Calculated properties

At the PBEsol on r²SCAN+rVV10 geometries level, perovskite LaLuO3 ((110) film at -2% biaxial strain, space group Pnma, pseudocubic axes a ≤ b) (remark: not checked against measurements) shows an avg. La Born effective charge (BEC, aa component) of 4.30 e, an average Born effective charge of La along the b axis of 4.30 e, an average Born effective charge of La along the c axis of 3.83 e, an avg. Lu Born effective charge (BEC, aa component) of 3.85 e, an average Born effective charge of Lu along the b axis of 3.85 e and an average Born effective charge of Lu along the c axis of 3.79 e.